Simulation summary

According to PBE+D3(BJ), Pb6C5Ge [P31m] has a formation energy of 1.29 eV per atom.
According to DFT-LDA, Sn2ZnMgO6 [R3, No. 146] has a formation energy of -2.18 eV per atom.
According to DFT (PBEsol), Ga2ScLuO6 [P-3m1, No. 164] has a formation energy of -2.85 eV per atom.
At the r2SCAN meta-GGA level, Ni4Co2FeMn [Pmm2, No. 25] (remark: doubtful: it includes the strain energy of another functional's geometry) shows a formation energy of -0.11 eV per atom.
At the DFT (PBEsol) level, Cu6YLu [R-3m, No. 166] shows a formation energy of -0.15 eV per atom.
According to RPBE, VTa5N3 [Cm, No. 8] (remark: doubtful: it includes the strain energy of another functional's geometry) has a formation energy of -0.80 eV per atom.
According to vdW-DF-C09, Ba2ZrSnO6 [P4/mmm] (remark: doubtful: it includes the strain energy of another functional's geometry) has a formation energy of -3.18 eV per atom.
According to SCAN, SnSi2O6 [C2, No. 5] (remark: doubtful: it includes the strain energy of another functional's geometry) has a formation energy of -2.54 eV per atom.
At the DFT (PBE) level, TiHfN2 [P-6m2, No. 187] (remark: doubtful: it includes the strain energy of another functional's geometry) shows a formation energy of -1.57 eV per atom.
According to r2SCAN meta-GGA, ZrHfSi2O8 [I-4m2, No. 119] (remark: doubtful: it includes the strain energy of another functional's geometry) has a formation energy of -3.50 eV per atom.
According to r2SCAN meta-GGA, MgSiO3 [C2/m, No. 12] (remark: doubtful: it includes the strain energy of another functional's geometry) has a formation energy of -3.07 eV per atom. In experiments on MgSiO3 (enstatite (orthorhombic), Pbca), the formation enthalpy is -1546.8 kJ/mol, or -3.2063 eV/atom (298.15 K).
According to PBE+U, Cr2SrF10 [C2, No. 5] has a formation energy of -3.05 eV per atom.
According to SCAN, AlNbO4 [P-4m2] has a formation energy of -2.98 eV per atom.
At the PET-OMAD-S (machine-learned potential) level, Cu2NI [C2, No. 5] shows a formation energy of 0.30 eV per atom.
According to PBE+U, Ga2GdCa4As6 [Pbam, No. 55] has a formation energy of -0.97 eV per atom.
At the vdW-DF-cx level, AuIn2 [R3m] (remark: doubtful: it includes the strain energy of another functional's geometry) shows a formation energy of -0.05 eV per atom. As measured, AuIn2 (Fm-3m) has a formation enthalpy of -18 kcal/mol (298.15 K).